{"formula": "a-InGaZnO4", "case": "Ga atom (bonded to 4 O at 1.81 to 1.86 Å), pristine, quenched model 7", "xc": "HSE06 on r2SCAN geometries", "remark": "such values missed their lab check; a learned potential made the glass", "quadrupole coupling C_Q of ⁷¹Ga [MHz]": -13.1}